Calculated properties

We ran r²SCAN on an In atom (bonded to 5 O; 3.67 Å from the defect) at interstitial H (charge -1; as H on metal; nearest metals In at 1.8 Å, Ga at 2.3 Å, In at 2.9 Å, In at 2.9 Å and In at 3.7 Å) in amorphous phase of In-Ga-Zn-O with 10:1:1 cation stoichiometry (remark: not checked against measurements; a learned potential made the glass; usually not the lowest form at this charge; without the cell's charged background, about 0.2 eV higher per unit of positive charge; with the core hole its sign may differ) and found that its initial-state ΔBE(In 1s) vs. the In mean in the defect-free film is -0.14 eV and its initial-state In 1s core-level binding energy shift relative to the same atom in the defect-free structure is -0.20 eV.
We ran r²SCAN on an In atom (bonded to 6 O; 3.95 Å from the defect) at an O vacancy (charge +2; the missing O was bonded to 1 In and 2 Ga; nearest metals Ga at 2.1 Å, In at 2.1 Å, Ga at 2.6 Å, Ga at 3.0 Å and In at 3.5 Å) in amorphous In-Ga-Zn oxide (In:Ga:Zn = 1:4:1) (remark: not checked against measurements; a learned potential made the glass; without the cell's charged background, about 0.2 eV higher per unit of positive charge; with the core hole its sign may differ) and found that its initial-state ΔBE(In 1s) vs. the In mean in the defect-free film is -0.03 eV and its initial-state In 1s core-level binding energy shift relative to the same atom in the defect-free structure is 0.07 eV.
We ran r²SCAN on an In atom (bonded to 5 O; 3.93 Å from the defect) at interstitial H (charge -1; as a hydroxyl; nearest metals Ga at 2.4 Å, Ga at 2.5 Å, In at 2.6 Å, Ga at 2.8 Å and In at 3.2 Å) in amorphous In-Ga-Zn oxide (In:Ga:Zn = 2:3:1) (remark: not checked against measurements; a learned potential made the glass; the structure isn't a minimum in HSE06; metals trap two of the electrons, and in HSE06 such forms are almost never as stable as charge +1; without the cell's charged background, about 0.2 eV higher per unit of positive charge; with the core hole its sign may differ) and found that its initial-state ΔBE(In 1s) vs. the In mean in the defect-free film is 0.26 eV and its initial-state In 1s core-level binding energy shift relative to the same atom in the defect-free structure is 0.01 eV.
When an In atom (bonded to 6 O; 2.44 Å from the defect) at interstitial H (charge +1; as a hydroxyl; nearest metals Zn at 2.3 Å, In at 2.4 Å, In at 2.4 Å, In at 2.6 Å and In at 3.7 Å) in amorphous In-Zn oxide (In:Zn = 5:1) is calculated with r²SCAN (remark: not checked against measurements; a learned potential made the glass; without the cell's charged background, about 0.2 eV higher per unit of positive charge; with the core hole its sign may differ), the initial-state ΔBE(In 1s) vs. the In mean in the defect-free film is -0.05 eV and the initial-state In 1s core-level binding energy shift relative to the same atom in the defect-free structure is 0.33 eV.
When an In atom (bonded to 5 O; 2.62 Å from the defect) at two interstitial H from a split H2 (charge 0; as one H on metal and a hydroxyl; the metals nearest to either H are Zn at 1.8 Å, In at 2.0 Å, Zn at 2.5 Å, In at 2.6 Å and In at 2.6 Å) in amorphous In-Zn oxide (In:Zn = 2:1) is calculated with r²SCAN (remark: not checked against measurements; a learned potential made the glass; with the core hole its sign may differ), the initial-state ΔBE(In 1s) vs. the In mean in the defect-free film is 0.29 eV and the initial-state In 1s core-level binding energy shift relative to the same atom in the defect-free structure is 0.17 eV.
When an In atom (neighbours O at 2.07, 2.12, 2.17, 2.28, 2.29 and 2.39 Å; nearest metal In at 3.20 Å) in non-crystalline In-Ga oxide of metal composition In:Ga = 3:1 (defect-free, quenched sample 8) is calculated with r²SCAN (remark: not checked against measurements; a learned potential made the glass), the initial-state ΔBE(In 1s) vs. the In mean in the defect-free film is -0.19 eV.
We ran r²SCAN on an In atom (bonded to 4 O; to 6 O without the defect; 3.44 Å from the defect) at an O vacancy (charge +2; the missing O was bonded to 1 In and 2 Ga; nearest metals Ga at 2.1 Å, Ga at 2.3 Å, In at 3.2 Å, In at 3.4 Å and Ga at 3.5 Å) in amorphous phase of In-Ga-Zn-O with 1:2:1 cation stoichiometry (remark: not checked against measurements; a learned potential made the glass; the structure isn't a minimum in HSE06; includes a lasting rearrangement of the glass; without the cell's charged background, about 0.2 eV higher per unit of positive charge; with the core hole its sign may differ) and found that its initial-state ΔBE(In 1s) vs. the In mean in the defect-free film is 0.51 eV and its initial-state In 1s core-level binding energy shift relative to the same atom in the defect-free structure is 0.50 eV.
We ran r²SCAN on an In atom (bonded to 5 O; 3.96 Å from the defect) at interstitial H (charge -1; as H on metal; nearest metals Zn at 1.7 Å, In at 1.8 Å, Zn at 2.7 Å, Zn at 2.8 Å and Zn at 3.0 Å) in amorphous phase of In-Ga-Zn-O with 2:1:3 cation stoichiometry (remark: not checked against measurements; a learned potential made the glass; usually not the lowest form at this charge; includes a lasting rearrangement of the glass; without the cell's charged background, about 0.2 eV higher per unit of positive charge; with the core hole its sign may differ) and found that its initial-state ΔBE(In 1s) vs. the In mean in the defect-free film is -0.25 eV and its initial-state In 1s core-level binding energy shift relative to the same atom in the defect-free structure is -0.07 eV.
We ran r²SCAN on an In atom (bonded to 5 O; 3.00 Å from the defect) at interstitial H (charge -1; as H on metal; nearest metals In at 1.8 Å, In at 2.3 Å, In at 2.7 Å, In at 3.0 Å and Ga at 3.2 Å) in amorphous phase of In-Ga-Zn-O with 3:1:1 cation stoichiometry (remark: not checked against measurements; a learned potential made the glass; usually not the lowest form at this charge; without the cell's charged background, about 0.2 eV higher per unit of positive charge; with the core hole its sign may differ) and found that its initial-state ΔBE(In 1s) vs. the In mean in the defect-free film is -0.10 eV and its initial-state In 1s core-level binding energy shift relative to the same atom in the defect-free structure is -0.17 eV.
When an In atom (with a share of the trapped electrons; neighbours O at 2.09, 2.11 and 2.14 Å; nearest metal In at 2.76 Å; 1.99 Å from the defect) at an O vacancy with one H 3.4 Å away (charge -1; as H on metal; the missing O was bonded to 3 In and 1 Ga; the metals nearest to the vacant site are In at 1.5 Å, In at 2.0 Å, Ga at 2.2 Å, In at 3.3 Å and Ga at 3.6 Å) in non-crystalline In-Ga oxide of metal composition In:Ga = 1:1 is calculated with r²SCAN (remark: not checked against measurements; a learned potential made the glass; metals trap two of the electrons, and in HSE06 such forms are almost never as stable as charge +1; without the cell's charged background, about 0.2 eV higher per unit of positive charge; with the core hole its sign may differ), the initial-state ΔBE(In 1s) vs. the In mean in the defect-free film is 0.22 eV and the initial-state In 1s core-level binding energy shift relative to the same atom in the defect-free structure is 0.24 eV.
When an In atom (bonded to 5 O; 3.86 Å from the defect) at an O vacancy with one H 2.7 Å away (charge -1; as H on metal; the missing O was bonded to 4 Zn; the metals nearest to the vacant site are Zn at 1.6 Å, Zn at 1.7 Å, Zn at 1.7 Å, Zn at 2.8 Å and Zn at 3.1 Å) in non-crystalline In-Zn oxide of metal composition In:Zn = 1:5 is calculated with r²SCAN (remark: not checked against measurements; a learned potential made the glass; metals trap two of the electrons, and in HSE06 such forms are almost never as stable as charge +1; without the cell's charged background, about 0.2 eV higher per unit of positive charge; with the core hole its sign may differ), the initial-state ΔBE(In 1s) vs. the In mean in the defect-free film is 0.06 eV and the initial-state In 1s core-level binding energy shift relative to the same atom in the defect-free structure is -0.21 eV.
When an In atom (bonded to 6 O; 3.90 Å from the defect) at interstitial H (charge -1; as H on metal; nearest metals In at 1.8 Å, In at 2.2 Å, Zn at 2.8 Å, In at 3.2 Å and Ga at 3.4 Å) in amorphous In-Ga-Zn oxide (In:Ga:Zn = 3:2:1) is calculated with r²SCAN (remark: not checked against measurements; a learned potential made the glass; usually not the lowest form at this charge; without the cell's charged background, about 0.2 eV higher per unit of positive charge; with the core hole its sign may differ), the initial-state ΔBE(In 1s) vs. the In mean in the defect-free film is -0.31 eV and the initial-state In 1s core-level binding energy shift relative to the same atom in the defect-free structure is 0.00 eV.
We ran r²SCAN on an In atom (bonded to 6 O; 3.81 Å from the defect) at interstitial H (charge -1; as H on metal; nearest metals Ga at 1.8 Å, In at 2.0 Å, In at 2.7 Å, Ga at 3.2 Å and In at 3.4 Å) in non-crystalline In-Ga oxide of metal composition In:Ga = 1:2 (remark: not checked against measurements; a learned potential made the glass; usually not the lowest form at this charge; without the cell's charged background, about 0.2 eV higher per unit of positive charge; with the core hole its sign may differ) and found that its initial-state ΔBE(In 1s) vs. the In mean in the defect-free film is -0.82 eV and its initial-state In 1s core-level binding energy shift relative to the same atom in the defect-free structure is -0.11 eV.
We ran r²SCAN on an In atom (bonded to 6 O; 2.99 Å from the defect) at interstitial H (charge -1; as a hydroxyl; nearest metals Ga at 2.5 Å, In at 2.7 Å, In at 2.8 Å, In at 3.0 Å and In at 3.1 Å) in non-crystalline In-Ga oxide of metal composition In:Ga = 2:1 (remark: not checked against measurements; a learned potential made the glass; it may ionize in a larger cell; metals trap two of the electrons, and in HSE06 such forms are almost never as stable as charge +1; includes a lasting rearrangement of the glass; without the cell's charged background, about 0.2 eV higher per unit of positive charge; with the core hole its sign may differ) and found that its initial-state ΔBE(In 1s) vs. the In mean in the defect-free film is -0.08 eV and its initial-state In 1s core-level binding energy shift relative to the same atom in the defect-free structure is 0.01 eV.
When an In atom (bonded to 7 O; to 6 O without the defect; 3.12 Å from the defect) at interstitial H (charge -1; as a hydroxyl; nearest metals Zn at 2.6 Å, In at 2.8 Å, Ga at 2.8 Å, In at 2.8 Å and Zn at 2.9 Å) in amorphous phase of In-Ga-Zn-O with 3:1:2 cation stoichiometry is calculated with r²SCAN (remark: not checked against measurements; a learned potential made the glass; it may ionize in a larger cell; metals trap two of the electrons, and in HSE06 such forms are almost never as stable as charge +1; without the cell's charged background, about 0.2 eV higher per unit of positive charge; with the core hole its sign may differ), the initial-state ΔBE(In 1s) vs. the In mean in the defect-free film is 0.13 eV and the initial-state In 1s core-level binding energy shift relative to the same atom in the defect-free structure is 0.07 eV.
We ran r²SCAN on an In atom (bonded to 5 O; to 6 O without the defect; 2.79 Å from the defect) at an O vacancy (charge 0; the missing O was bonded to 3 In; nearest metals In at 1.5 Å, In at 2.3 Å, In at 2.8 Å, In at 3.8 Å and In at 3.9 Å) in amorphous In-Ga-Zn oxide (In:Ga:Zn = 4:1:1) (remark: not checked against measurements; a learned potential made the glass; includes a lasting rearrangement of the glass; with the core hole its sign may differ) and found that its initial-state ΔBE(In 1s) vs. the In mean in the defect-free film is 0.18 eV and its initial-state In 1s core-level binding energy shift relative to the same atom in the defect-free structure is 0.36 eV.
We ran r²SCAN on an In atom (with a share of the trapped electrons; neighbours O at 2.18, 2.20, 2.29, 2.33 and 2.41 Å; nearest metal In at 3.11 Å; 1.89 Å from the defect) at an O vacancy with one H 2.6 Å away (charge -1; as H on metal; the missing O was bonded to 2 In and 1 Zn; the metals nearest to the vacant site are In at 1.5 Å, In at 1.9 Å, Zn at 3.3 Å, Zn at 3.4 Å and Zn at 3.5 Å) in reduced-density amorphous InGaZnO4 (ρ = 5.53 g cm⁻³) (remark: not checked against measurements; a learned potential made the glass; the structure isn't a minimum in HSE06; metals trap two of the electrons, and in HSE06 such forms are almost never as stable as charge +1; without the cell's charged background, about 0.2 eV higher per unit of positive charge; with the core hole its sign may differ) and found that its initial-state ΔBE(In 1s) vs. the In mean in the defect-free film is 0.66 eV and its initial-state In 1s core-level binding energy shift relative to the same atom in the defect-free structure is 0.85 eV.